Simulation summary

ordered ScTe0.5Se0.5 (R-3m) / r2SCAN / interband ε2 (0.5 eV) 54 / interband ε2 (0.75 eV) 16 / interband ε2 (1 eV) 10 / interband ε2 (1.25 eV) 12 / interband ε2 (1.5 eV) 18 / interband ε2 (2 eV) 6.4